DFT results

compound; space group; case; functional; remark; result
orthorhombic As2 Hf3; Pnma, #62; lattice constants b < c < a; r2SCAN; -; "lattice parameter a 10.499 Å; unit-cell edge length b 3.669 Å; c-axis lattice parameter 10.052 Å"
otherwise hydrogen-covered (0001) face of 4H-SiC with bilayer steps; -; "reaction SiH2Cl2(g) → SiHCl2* + H* (dissociative adsorption; SiHCl2 goes to the C atom and H to the Si atom) at an atom of a step's edge and the lower terrace's nearest (bare C and bare Si), A = 2.62 nm² per surface cell"; RPBE//r2SCAN+rVV10; "r2SCAN+rVV10 missed its lab check on barriers; a barrierless path may exist; a lower path may exist"; "activation barrier from the adsorbed state 0.16 eV; saddle-point energy relative to the separated reactants 0.48 eV; activation energy of the reverse reaction 2.64 eV; overall activation energy, largest rise from any state to a later one 0.48 eV"
YAG (YAG); Ia-3d, #230; La on the Al site, 16a site, 6-fold coordinated by O, average neighbour distance 1.92 Å, with elemental reservoirs; rev-vdW-DF2 with HSE06 band edges; "not converged with the cell's size; not checked against measurements"; "defect formation enthalpy with the Fermi energy at midgap 2.02 eV; most stable charge state with the Fermi level at midgap 0.00 e"
monoclinic IGZO; P2/m, #10; missing Zn atom, cation-ordered cell, M = 1 μB at charge -1, M = 0 μB at charge -2; r2SCAN + one-dimensional multiphonon theory with HSE06 coupling; "one charge is never the lowest (negative U); such values missed their lab check badly, and real capture can be far faster"; electron capture cross section by direct multiphonon emission at 300 K for the defect in charge state -1 2.5e-20 cm²
amorphous Al2O3 on amorphous InGaZn4O7; -; "O atom (bonded to 1 H at 0.97 Å, 1 Al at 1.88 Å and 1 Zn at 1.92 Å; bonded to the added H; 0.3 Å into the amorphous Al2O3 from the interface) at an O vacancy with added 2 H (charge +4; 0.3 Å into the amorphous InGaZn4O7 from the interface) in a stack"; PBEsol ΔSCF on HSE06 geometries; "atoms' shifts narrowly missed their lab check; one small model of the interface; includes a wider rearrangement of the stack; atoms move off their sites; the passivant doesn't stay bonded at the defect; includes this model's interface dipole"; "oxygen 1s binding energy minus its average over the interior of the amorphous InGaZn4O7 lacking the defect 2.67 eV; O 1s core-level shift in the initial-state approximation, relative to the average for atoms inside the amorphous InGaZn4O7 in the absence of the defect 1.36 eV; final-state shift ΔEFS(O 1s) vs. the mean line inside a-InGaZn4O7 without the defect 1.31 eV"
amorphous SiO2 surface with an OH density of 4.1 nm⁻²; -; inhibitor layer of 1-hexyne (bound by BuCCH + H* → C6H11*), A = 1.45 nm² per cell; ωB97M-V//r2SCAN+rVV10; "r2SCAN+rVV10 missed its lab check on layers' densities and losses; one patch of a glass that a learned potential made; the slab has a lower form; this layer may not form"; "mean reaction energy of the molecules added between 0 and 0.7 per nm² -1.85 eV; mean reaction energy of the molecules added between 0.7 and 1.4 per nm² -1.54 eV; mean reaction energy of the molecules added between 1.4 and 2.1 per nm² -1.76 eV; mean reaction energy of the molecules added between 2.1 and 2.8 per nm² -1.60 eV; mean reaction energy of the molecules added between 2.8 and 3.4 per nm² -1.55 eV; mean reaction energy of the molecules added between 3.4 and 4.1 per nm² -1.08 eV"
C3H4N2 binding to [Au(H2O)4]³⁺ in water (giving [Au(C3H4N2)(H2O)3]³⁺ + H2O); -; ligand, in any protonation state: imidazole; r2SCAN-D4/SMD//B3LYP-D4 with 12 explicit outer waters; "the same calculation in ωB97M-V/SMD missed its lab check; the method's mean absolute error on like measurements is 1.9 log units"; binding constant expressed as log10 K at 25 °C 12.8
chlorinated (-111) surface of monoclinic HfO2 with terminal and bridging Cl coverages of 2.3 and 6.9 nm⁻², respectively; -; bis(cyclopentadienyl)ruthenium adsorbed, A = 1.31 nm² per cell; r2SCAN+rVV10; "not checked against measurements; includes the strain of a crowded layer"; E_ads of the molecule (negative = bound) -0.53 eV
rhombohedral Ir2 La3; R-3, #148; crystal structure from r2SCAN; r2SCAN; the structure isn't fully relaxed; average Fermi velocity 2.76 ×10⁵ m/s
gas-phase reaction SiMeCl3 → SiCl3 + Me; -; -; ωB97M(2)//PBE0-D3(BJ); -; reaction enthalpy for bond cleavage at 298 K 401.5 kJ mol⁻¹
amorphous WO3 surface bearing 4.1 OH groups per square nanometer, a model of the native oxide on W metal; -; (1,3-cyclohexadiene)(p-cymene)ruthenium adsorbed, A = 1.46 nm² per cell; transition-state theory on rev-vdW-DF2//r2SCAN+rVV10; "not checked against measurements; an electron probably moves on adsorption; one patch of a glass that a learned potential made; the adsorbed molecule is an ion"; "Arrhenius activation energy Ea,des for desorption of the intact molecule, T = 250 °C 0.88 eV; log10[k_des,mol (s⁻¹)] at 150 °C 8.0; log10[k_des,mol (s⁻¹)] at 250 °C 10.0; log10[k_des,mol (s⁻¹)] at 350 °C 11.4; log10[k_des,mol (s⁻¹)] at 450 °C 12.3"
isolated neutral Sc–Rb atom pair; -; ΔE = E_pair − ΣE_atom, lowest electronic state identified; scalar-relativistic Hartree-Fock; not checked against measurements; "interaction energy ΔE_int at 1.2 Å 70.44 eV; interaction energy ΔE_int at 1.3 Å 50.11 eV; interaction energy ΔE_int at 1.4 Å 36.30 eV; interaction energy ΔE_int at 1.5 Å 26.58 eV; interaction energy ΔE_int at 1.6 Å 19.52 eV; interaction energy ΔE_int at 1.8 Å 10.75 eV"
reaction W((CH3)3CN)2* + O* → W(CH3C(CH2)(CH3)N)((CH3)3CN)* + OH* on W(110); -; -; r2SCAN+rVV10//rev-vdW-DF2; the same calculation in rev-vdW-DF2 missed its lab check; activation barrier with respect to the separately adsorbed reactants 1.39 eV
an adlayer of CN on Cu(111); -; 0.9 nm² cell; rev-vdW-DF2; "the surface itself rearranges; at best metastable in rev-vdW-DF2"; adlayer energy of formation normalized per adsorbate, 6.7 adsorbates per nm², reference gases CH4, NH3 and H2 2.89 eV
H2O* + F* → HF* + OH* step on the (111) surface of Ir; -; -; harmonic transition-state theory on rev-vdW-DF2; "this method missed its lab check on barriers; the saddle is only one stage's, and another may be higher; DFT didn't follow the whole path"; "log10 of the forward reaction rate per site in s⁻¹ at unit coverages and 200 °C 10.5; log10 of the forward reaction rate per site in s⁻¹ at unit coverages and 300 °C 11.0; log10 of the forward reaction rate per site in s⁻¹ at unit coverages and 400 °C 11.3; log10 kb (s⁻¹ per site, unit coverages) at 300 °C 12.8"
the gas-phase reaction Ru(cyclo[CHCHCHCHN])(EtCp) + SiH(NH2)3 → RuH(EtCp) + Si(NH2)3(cyclo[NCHCHCHCH]); -; "second reactant: a molecular model of a hydride on nitride; surface modeled: silicon nitride"; ωB97X-D3(BJ); -; "Ru–H internuclear separation for the new bond in the first-listed product 1.66 Å; Mayer bond order of the new Ru-H bond in the first product 0.91; Hirshfeld charge of Ru in the first product 0.29 e; distance between the newly bonded Si and N atoms in the second product 1.76 Å; Mayer bond order between the newly bonded Si and N atoms in the second product 0.95; net charge on Si in the second product from Hirshfeld population analysis 0.50 e"
Ca and Ti co-doped wurtzite GaN (8.33% and 8.33% of cation sites, respectively); -; (0001) growth plane, -2% biaxial strain, disorder represented by a single quasi-random Ga40Ca4Ti4N48 supercell; r2SCAN; not checked against measurements; c-axis longitudinal speed of sound under open-circuit conditions 7.77 km/s
TiN(111) terminated by a full O overlayer where the next N plane would sit, with one H per three O; -; reaction O-H* + MoOCl4 → O-MoOCl3* + HCl, A = 0.93 nm² per cell; RPBE//r2SCAN+rVV10; "r2SCAN+rVV10 missed its lab check on barriers; a lower path may exist"; ETS − E(separated reactants) 0.22 eV
ALD surface step Cu(CH3C(CH2)CH3)* → Cu* + CH3C(CH2)CH3* on the Al-terminated θ-CuAl2(001) slab; -; -; harmonic transition-state theory on RPBE//rev-vdW-DF2; "the surface itself rearranges; the saddle has no imaginary mode on a rigid slab; the saddle is mainly another motion than the bond's breaking"; log10 kb (s⁻¹ per site, unit coverages) at 300 °C 7.1
bare Mo(110); -; "reaction GaMe3 → GaMe2* + Me* (GaMe3 = trimethylgallium) at a full inhibitor layer of aniline (bound by aniline → C6H6N* + ½ H2; 2.6 per nm²), less one molecule per cell,, 1.54 nm² cell"; r2SCAN+rVV10; "not checked against measurements; from a constrained structure, not a true saddle"; ETS − E(separated reactants) -2.01 eV
glassy In2O3; -; "In atom (bonded to 6 O; 3.84 Å from the defect) at an O vacancy (charge 0; the missing O was bonded to 3 In; nearest metals In at 1.9 Å, In at 2.4 Å, In at 3.1 Å, In at 3.7 Å and In at 3.8 Å)"; HSE06 on r2SCAN geometries; "such values missed their lab check, which had only other elements; a learned potential made the glass; the structure isn't a minimum in HSE06; it may ionize in a larger cell; includes a lasting rearrangement of the glass"; ¹¹⁵In quadrupolar coupling constant C_Q 64 MHz
silicon-I; -; substitutional Ta dopant, charge -1, spin 1, about Td symmetry, nucleus: Si with 4 Si at 2.35 to 2.36 Å, 7.72 Å from the atom with the most spin, mean of 12 alike; DD-PBE0 on HSE06 geometries; the isotropic part lacks core polarization; "isotropic HFCC of ²⁹Si -1.81 MHz; axial spin-dipolar term b of the ²⁹Si A-tensor (A∥ = a_iso + 2b) 0.07 MHz"
elementary step Al(CH3)* + * → Al* + CH3* on CoAl(110) (Al/Co termination); -; -; optB88-vdW//rev-vdW-DF2; the same calculation in rev-vdW-DF2 missed its lab check; activation energy (Ea) relative to the adsorbed reactant state 1.37 eV
ScF3(100) at its fivefold site; -; ligand transfer F* + Si(CH3)4 → CH3* + SiF(CH3)3, which hands CH3 to a top Sc atom (originally bonded to 5 F), 1.62 nm² cell; HSE06-D3(BJ)//r2SCAN+rVV10; "not checked against measurements; the product has a lower form"; "ΔE (separated reactants → separated products) 1.61 eV; desorption energy (E_des) of the gas-phase product 1.50 eV"